DFT results

DFT (r2SCAN) gives PdTlPb6 (P4bm) a ρ_calc of 10.74 g/cm³, a decomposition energy ΔEd (compound minus competing phases) of 53 meV per atom, a cohesive energy per atom of 2.93 eV/atom and a DOS at the Fermi level of 0.57 per eV per atom.
r2SCAN+rVV10 predicts that cubic antiperovskite Mg3AsN has a magnetic moment of 0.00 μB/atom.
DFT (r2SCAN) predicts that Hf3TaFe7Be (#156) has a magnetic moment of 0.00 μB/atom.
r2SCAN+U predicts that Mn2TiO2F4 (P42nm) has a ρ_calc of 4.01 g/cm³ and a decomposition energy ΔEd (compound minus competing phases) of 41 meV per atom.
DFT (r2SCAN) predicts that Li2MgSiO4 (#121) has a formation energy of -2.79 eV/atom.
r2SCAN+U+rVV10 predicts that Mn(BF4)F2 (#4) has a cell volume per atom of 11.4 Å³ per atom.
DFT (r2SCAN) gives BaZnBiAs (#139) a cell volume per atom of 28.7 Å³ per atom.
r2SCAN+rVV10 predicts that Cs2FeSbSe4 (#2) has a ρ_calc of 4.54 g/cm³, a decomposition energy ΔEd (compound minus competing phases) of 31 meV per atom and a cohesive energy per atom of 3.39 eV/atom.
DFT (r2SCAN) predicts that ordered Ba0.5Sr0.5CeO3 (#31) has a computed energy band gap of 2.55 eV.
DFT-PBE gives Cs2PtBr2Cl4 (#139) a ρ_calc of 4.08 g/cm³, a decomposition energy ΔEd (compound minus competing phases) of 2 meV per atom and a cohesive energy per atom of 2.95 eV/atom.
r2SCAN+U predicts that Cs4Mn3Br12 (#65) has a magnetic moment of 0.00 μB/atom.
PBEsol+DMFT at 600 K, paramagnetic gives FeN (#186) (double counting: following, kelvin: 600) a PM-state E_gap (DMFT) of 1.1 eV, a largest dynamically screened local magnetic moment along a single axis in the paramagnetic phase (DMFT) of 4.3 Bohr magnetons and a largest DMFT instantaneous local moment m_inst along the spin quantisation axis of 4.34 Bohr magnetons.